Simulation summary

Ga4P3Sb [Amm2] was studied in GFN1-xTB (tight binding) (remark: without LO-TO splitting), where its highest phonon wavenumber at q = 0 (without LO–TO splitting) equals 310 cm⁻¹.
Within DFT-PBEsol, In5AlAs3Bi3 [P3m1, no. 156] is found to have a lowest ω_opt(Γ) (< 0 if imaginary) of 17.91 cm⁻¹.
Ca3SbIBr2 [P4/mmm, no. 123] was studied in DFT-PBEsol, where its θD^el equals 235.0 K.
Within SevenNet-0 (machine-learned potential), Ag3Te2 [P4mm, no. 99] is found to have a volume per atom of 25.5 Å³/atom.
Within rMS-RPBEl, AgCuO2 [Pmmm, no. 47] is found to have a density of states within about 0.2 eV of the Fermi energy of 0.487 states/eV per atom and an average Fermi velocity of 3.339 10⁵ m/s.
Within DD-r2SCANH, HfTiO4 [P2/c] (on the lattice of HfZrO4) is found to have a calculated minimum direct energy gap of 4.874 eV.
PbSn2Se3 [P-3m1, no. 164] was studied in DFT-r2SCAN, where its B0 equals 52 GPa.
Within DFT-r2SCAN, SmBi2O4Br [P4/mmm, no. 123] is found to have a net spin moment of 0.62 μB per atom.
Within DFT-HSE06, CsH2As [C2, no. 5] is found to have a calculated minimum direct energy gap of 2.671 eV.
Fr2S3 [Cmc21, no. 36] was studied in PET-MAD-S 1.6+D3(BJ) (machine-learned potential), where its G_VRH equals 6.90 GPa, its VRH-averaged elastic modulus E equals 18.00 GPa, its ω_max(Γ) of the simulation cell equals 475.2 cm⁻¹, its Poisson's ratio νH in the Hill approximation equals 0.304, its vL (polycrystal) equals 2.216 km/s and its transverse sound velocity vt of the polycrystalline aggregate equals 1.176 km/s.
MgIr3 [Imm2, no. 44] (-0.75% isotropic strain within the (001) plane) was studied in HSEsol, where its calculated band gap equals 0.00 eV.
Pt2CoAl3 [P4/mmm, no. 123] (+0.75% [110] uniaxial strain) was studied in AM05, where its density of states within about 0.2 eV of the Fermi energy equals 0.574 states/eV per atom.
SrAu2Zn [R-3m] was studied in DFT-r2SCAN, where its volume per atom equals 23.4 Å³/atom.
MgHg5S2Te4 [P3m1, no. 156] was studied in DFT-PBEsol (remark: without LO-TO splitting), where its highest phonon wavenumber at q = 0 (without LO–TO splitting) equals 270 cm⁻¹.
Within DFT-r2SCAN, Zn2GeSiSb2As2 [C2, no. 5] is found to have a volume per atom of 24.9 Å³/atom.
AgRu7 [P4/mmm, no. 123] (in the AgCu7 lattice) was studied in DFT (LDA), where its density of states within about 0.2 eV of the Fermi energy equals 0.840 states/eV per atom.